Simulation summary

According to hybrid DFT (HSE06), Sr3La2Sb4 [Pc] has a net moment of 0.0 μB per atom.
At the r2SCAN+U level, Ga4FeNaO8(10-1) surface [P2/m, No. 10] shows an ionization potential of 6.3 eV.
According to DFT-PBEsol, AlRuMnTi [F-43m, No. 216] has a calculated band gap of 0.0 eV.
At the DFT (r2SCAN) level, the (001) surface of Fe6Al9Ge [P4/nmm] shows a surface energy of 1.4 J/m².
According to DFT (r2SCAN), Zr2Na2Sb2O [I4/mmm, No. 139] has a density of 5.00 g/cm³, an energy above competing phases of 19 meV/atom, a cohesive energy of 4.40 eV/atom and a states at Fermi level of 0.19 per eV per atom.
At the DFT (r2SCAN) level, cesium perchlorate [P4/ncc, No. 130] shows an energy of formation of -0.7 eV per atom. As measured, CsClO4 (rhomb, Pnma) has a formation enthalpy of -437.2 kJ/mol, or -0.7552 eV/atom (298 K).
At the r2SCAN+rVV10 level, TlMoAsS [R3m, No. 160] shows an energy of formation of -0.4 eV per atom.
At the r2SCAN+rVV10 level, Sn3InSb(01-18) surface [R3m, No. 160] shows a surface energy of 0.8 J/m².
At the DFT (r2SCAN) level, GaBiO3 [Cmcm, No. 63] shows an energy of formation of -1.6 eV per atom.
According to r2SCAN+rVV10, CoPtGa2Te6 [P21/m] has a volume of 27 Å³ per atom.
According to r2SCAN+U, Fe2Zn5O8 [R3m, No. 160] has a density of 5.48 g/cm³ and an energy above competing phases of 36 meV/atom.
At the DFT-PBEsol level, CoFeLaP2 [I-4m2, No. 119] shows a net moment of 0.0 μB per atom.